Within r²SCAN+rVV10, LuMg$_{2}$InO$_{2}$(PO$_{4}$)$_{2}$ in #14 is found to have a ρ of 4.79 g cm⁻³ and a cohesive energy E$_{c}$ of 5.72 eV atom⁻¹.

Within r²SCAN, Lu$_{8}$O$_{11}$ in #9 is found to have a ρ of 9.39 g cm⁻³, a signed distance to the hull of all other phases (positive above) of 29 meV per atom and a cohesive energy E$_{c}$ of 7.16 eV atom⁻¹.